Calculated properties

When wz-GaN:Zn,Nb with 8.33% Zn and 4.17% Nb as percentages of all cation sites (0 GPa, Ga42Zn4Nb2N48 quasirandom supercell, single configuration) is calculated with r²SCAN+rVV10 (remark: this method missed its lab check), the optical permittivity perpendicular to c is 5.67 and the optical permittivity along c is 5.85. We ran HSE06 hybrid DFT on w-GaN with 41.7% Sc on the cation sublattice, ordered as complete columns parallel to c (Ga28Sc20N48 supercell, zero stress) (remark: the same calculation in r2SCAN+rVV10 missed its lab check) and found that its optical permittivity perpendicular to c is 5.41 and its optical permittivity along c is 5.51. When wurtzite ZnO with Be on 41.7% of the cation sites (stress-free, one quasi-random Zn28Be20O48 cell) is calculated with r2SCAN meta-GGA (remark: the same calculation in r2SCAN+rVV10 missed its lab check), the optical permittivity perpendicular to c is 3.62 and the optical permittivity along c is 3.71. We ran HSE06 hybrid DFT on wz-AlN:Ca,Si with 8.33% Ca and 8.33% Si as percentages of all cation sites (0 GPa, Al40Ca4Si4N48 quasirandom supercell, single configuration) (remark: the same calculation in r2SCAN+rVV10 missed its lab check) and found that its optical permittivity perpendicular to c is 4.25 and its optical permittivity along c is 4.41. We ran DFT-LDA on wurtzite AlN doped with 16.7% B on the cation sites ((0001) layer biaxially strained by -2%, one Al40B8N48 quasirandom cell, no configurational averaging) (remark: the same calculation in r2SCAN+rVV10 missed its lab check) and found that its optical permittivity perpendicular to c is 4.55 and its optical permittivity along c is 4.83. We ran r²SCAN+rVV10 on wurtzite GaN with In on 8.33% of the cation sites ((0001) film at +2% biaxial strain, one quasi-random Ga44In4N48 cell) (remark: this method missed its lab check) and found that its optical permittivity perpendicular to c is 5.75 and its optical permittivity along c is 5.76. We ran HSE06 hybrid DFT on wurtzite GaN doped with 25% B on the cation sites (0 GPa, Ga36B12N48 quasirandom supercell, single configuration) (remark: the same calculation in r2SCAN+rVV10 missed its lab check) and found that its optical permittivity perpendicular to c is 5.06 and its optical permittivity along c is 5.26. We ran DFT (PBEsol) on GaN (wurtzite) ((0001) film, biaxial in-plane strain of -3%) (remark: the same calculation in r2SCAN+rVV10 missed its lab check) and found that its optical permittivity perpendicular to c is 5.60 and its optical permittivity along c is 6.05.